Computed values

## Si(001)-(2×1):H surface, apart from the reacting sites, reaction SbCl3(g) → SbCl2* + Cl* (dissociative adsorption) at the two atoms of one dimer (bare Si and bare Si), surface cell area 2.36 nm²
HSE06-D3(BJ)//r2SCAN+rVV10 with a ωB97M-V cluster correction results
remark: not checked against measurements
precursor-state adsorption energy before reaction (negative = bound): -0.73 eV
reaction energy ΔE, separated reactants → product: -3.15 eV

## clean Si(001)-2×1, with one Sn atom just under the site, reaction Si2H6(g) → Si2H5* + H* (dissociative adsorption) at the two atoms of one dimer (bare Si and bare Si), 2.36 nm² cell
rev-vdW-DF2//r2SCAN+rVV10 results
remark: not checked against measurements
precursor-state adsorption energy before reaction (negative = bound): -0.56 eV
reaction energy ΔE, separated reactants → product: -2.21 eV

## low-cristobalite SiO2(101) carrying 4.9 single silanol (≡Si–OH) sites per nm², etch step (*O)2SiF2 + FNO(g) → (*O)SiF3 + *ONO (FNO breaking the Si-O back bond; once the site has reacted with 1 HF), 1.63 nm² supercell
rev-vdW-DF2//r2SCAN+rVV10 results
remark: not checked against measurements
adsorption energy of the pre-reaction complex (negative if exothermic): -0.48 eV
ΔE (separated reactants → product): -0.15 eV
reaction energy at the most favourable site found (product relative to separated reactants): -0.20 eV

## amorphous Al2O3 with 7.2×10¹⁴ F atoms/cm², ligand transfer F* + SiCl2(CH3)2 → Cl* + SiFCl(CH3)2, which hands Cl to a top Al atom (originally bonded to 2 O and 2 F), surface unit cell of 1.11 nm²
r2SCAN+rVV10 results
remark: not checked against measurements; one patch of a glass that a learned potential made; the surface is metastable, as it has a lower form
adsorption energy of the unreacted molecule (negative = exothermic): -0.76 eV
energy of reaction between the separated reactants and the separated products: -0.24 eV
E(adsorbed products) − E(separated reactants): -0.92 eV
desorption energy of the volatile product: 0.68 eV

## clean Ge(001)-2×1, reaction H2O(g) → OH* + H* (dissociative adsorption) at neighbouring atoms of two dimers in one row (bare Ge and bare Ge), 2.56 nm² cell
HSE06-D3(BJ)//r2SCAN+rVV10 results
remark: not checked against measurements
precursor-state adsorption energy before reaction (negative = bound): -0.57 eV
reaction energy ΔE, separated reactants → product: -0.88 eV

## Si0.5Ge0.5(001) 2×1 surface with spectator H adatoms away from the reaction site, reaction SiHCl3(g) → SiHCl2* + Cl* (dissociative adsorption) at the two atoms of one dimer (bare Si and bare Si), surface cell area 2.46 nm²
rev-vdW-DF2//r2SCAN+rVV10 results
remark: not checked against measurements; one random arrangement of the alloy
precursor-state adsorption energy before reaction (negative = bound): -0.40 eV
reaction energy ΔE, separated reactants → product: -2.23 eV

## (100) HfF4, ligand transfer F* + SOCl2 → Cl* + SOFCl, which hands Cl to a top Hf atom (originally bonded to 6 F), surface unit cell of 1.52 nm²
HSE06-D3(BJ)//r2SCAN+rVV10 results
remark: not checked against measurements
adsorption energy of the unreacted molecule (negative = exothermic): -1.13 eV
energy of reaction between the separated reactants and the separated products: 0.13 eV
E(adsorbed products) − E(separated reactants): -0.19 eV
desorption energy of the volatile product: 0.31 eV

## (0001) surface of β-Si3N4 covered by 6.0 NH2 and 6.0 NH per nm², reaction N-Hf(NH2)2(NMe2)* + NH3 → N-Hf(NH2)3* + HNMe2 (co-reactant's ligand exchange; following N-H* + Hf(NMe2)4 → N-Hf(NMe2)3* + HNMe2 and then N-Hf(NMe2)3* + NH3 → N-Hf(NH2)(NMe2)2* + HNMe2 and then N-Hf(NH2)(NMe2)2* + NH3 → N-Hf(NH2)2(NMe2)* + HNMe2; the grafted Hf is bonded to one N, one NH and one NH2 of the surface), surface cell area 1.50 nm²
RPBE//r2SCAN+rVV10 results
remark: not checked against measurements
precursor-state adsorption energy before reaction (negative = bound): -0.45 eV
E(separated products) − E(separated reactants): -0.38 eV
best-site reaction energy including product desorption, from separated reactants to separated products (best of the sites found): -0.22 eV
reaction energy excluding product desorption (separated reactants to adsorbed products): -0.10 eV
desorption energy of the gas-phase product: -0.29 eV

## fluorinated wurtzite ZnO (10-10) surface with an F coverage of 11.9 nm⁻², ligand transfer F* + SiCl3(CH3) → Cl* + SiFCl2(CH3), which hands Cl to a top Zn atom (originally bonded to 4 F and 1 O), surface unit cell of 1.34 nm²
RPBE//r2SCAN+rVV10 results
remark: not checked against measurements; the surface is metastable, as it has a lower form
adsorption energy of the unreacted molecule (negative = exothermic): 0.41 eV
energy of reaction between the separated reactants and the separated products: -0.87 eV
E(adsorbed products) − E(separated reactants): 0.42 eV
desorption energy of the volatile product: -1.28 eV

## amorphous HfO2 with 6.7×10¹⁴ F atoms/cm², ligand transfer F* + SnCl4 → Cl* + SnFCl3, which hands Cl to a top Hf atom (originally bonded to 5 F and 1 O), surface unit cell of 1.19 nm²
r2SCAN+rVV10 results
remark: not checked against measurements; one patch of a glass that a learned potential made; the surface is metastable, as it has a lower form
adsorption energy of the unreacted molecule (negative = exothermic): -1.24 eV
energy of reaction between the separated reactants and the separated products: 0.57 eV
E(adsorbed products) − E(separated reactants): -0.69 eV
desorption energy of the volatile product: 1.25 eV

## clean (110) surface of Mo, reaction GaMe3 → GaMe2* + Me* (dissociative adsorption), surface cell area 1.12 nm²
r2SCAN+rVV10 results
remark: not checked against measurements
precursor-state adsorption energy before reaction (negative = bound): -1.99 eV
reaction energy ΔE, separated reactants → product: -2.83 eV

## otherwise H-covered 4H-SiC(000-1), reaction H(g) + NH2* → NH* + H2(g) (abstraction by a radical) at a surface C atom, a neighbouring C bears H, 0.98 nm² cell
HSE06-D3(BJ)//r2SCAN+rVV10 with a ωB97M-V cluster correction results
remark: not checked against measurements
energy of adsorption of the unreacted species (exothermic taken as negative): 0.11 eV
net energy change from isolated reactants to isolated products: -0.44 eV
energy change on going from infinitely separated reactants to surface-bound products, before any desorb: -0.52 eV
E_des of the gas-phase product: 0.08 eV